* Ba₄TiIr₂O₁₀ [Cmc2₁]: r2SCAN+SOC spin splitting of the valence band 75 meV, spin splitting of the conduction band 18 meV, linear spin-splitting coefficient of the conduction band 0.12 eV Å
* Ba2ZrF8 [Pnma]: r2SCAN+SOC spin splitting of the valence band 0.00 meV, linear-in-k valence-band spin-splitting parameter 0.00 eV Å, spin splitting of the conduction band 0.00 meV, linear spin-splitting coefficient of the conduction band 0.00 eV Å
* CsTlThCl₆ [P3̄1c]: r2SCAN+SOC spin splitting of the valence band 0.00 meV, linear-in-k valence-band spin-splitting parameter 0.00 eV Å, spin splitting of the conduction band 0.00 meV, linear spin-splitting coefficient of the conduction band 0.00 eV Å
* ordered Rb₀.₄Li₀.₆I [C2/m]: r2SCAN+SOC spin splitting of the valence band 0.00 meV, linear-in-k valence-band spin-splitting parameter 0.00 eV Å, spin splitting of the conduction band 0.00 meV, linear spin-splitting coefficient of the conduction band 0.00 eV Å
* Al2Te2O7 [C2/c]: r2SCAN+SOC spin splitting of the valence band 0.00 meV, linear-in-k valence-band spin-splitting parameter 0.00 eV Å, spin splitting of the conduction band 0.00 meV, linear spin-splitting coefficient of the conduction band 0.00 eV Å
* Zn₂SnF₆ [P3̄1m]: r2SCAN+SOC spin splitting of the valence band 0.00 meV, linear-in-k valence-band spin-splitting parameter 0.00 eV Å, spin splitting of the conduction band 0.00 meV, linear spin-splitting coefficient of the conduction band 0.00 eV Å
* PbO₂ (lead dioxide) [I4₁/amd]: r2SCAN+SOC spin splitting of the valence band 0.00 meV, linear-in-k valence-band spin-splitting parameter 0.00 eV Å, spin splitting of the conduction band 0.00 meV, linear spin-splitting coefficient of the conduction band 0.00 eV Å
* FrAgCl₂ [Cmcm]: r2SCAN+SOC spin splitting of the valence band 0.00 meV, linear-in-k valence-band spin-splitting parameter 0.00 eV Å, spin splitting of the conduction band 0.00 meV, linear spin-splitting coefficient of the conduction band 0.00 eV Å
* (NH₄)₂Ge₇O₁₅ [C2/c]: r2SCAN+SOC spin splitting of the valence band 0.00 meV, linear-in-k valence-band spin-splitting parameter 0.00 eV Å, spin splitting of the conduction band 0.00 meV, linear spin-splitting coefficient of the conduction band 0.00 eV Å
* RbTl2BiBr6 [R3]: r2SCAN+SOC spin splitting of the valence band 54 meV, linear-in-k valence-band spin-splitting parameter 0.33 eV Å, spin splitting of the conduction band 150 meV
* YBO2Se [Cmc21]: r2SCAN+SOC spin splitting of the valence band 2 meV, linear-in-k valence-band spin-splitting parameter 0.14 eV Å, spin splitting of the conduction band 0.00 meV
* Ca₂ZnSb₂ [Cmc2₁]: r2SCAN+SOC spin splitting of the valence band 62 meV, linear-in-k valence-band spin-splitting parameter 1.3 eV Å, spin splitting of the conduction band 0.00 meV, linear spin-splitting coefficient of the conduction band 0.19 eV Å